First-principles data

Calculations on PbY<sub>5</sub>Te<sub>4</sub> (space group I4/m, no. 87) with r2SCAN+rVV10 yield an occupied Te 5s band center relative to the Fermi level of -12.89 eV, a Te 5p orbital occupancy per atom of 4.5 and an occupied Te 5p band center relative to the Fermi level of -4.58 eV. Calculations on Y<sub>4</sub>C<sub>2</sub>TeSe (space group P-6m2, no. 187) with r²SCAN yield an occupied Te 5p band center relative to the Fermi level of -2.99 eV, a Se 4p orbital occupancy per atom of 4.7 and an occupied Se 4p band center relative to the Fermi level of -3.64 eV.